compound, case, functional, remark, C_Q(¹⁷O) [MHz]
"InGaZnO4 (amorphous, low density, 5.24 g/cm³)", "O atom (bonded to 2 In, 1 Ga and 1 Zn; 3.88 Å from the defect) at interstitial H (charge +1; as a hydroxyl; nearest metals In at 2.4 Å, In at 2.6 Å, Ga at 2.9 Å, Ga at 3.0 Å and Zn at 3.2 Å)", LAK on r2SCAN geometries, such values missed their lab check; a learned potential made the glass, -1.97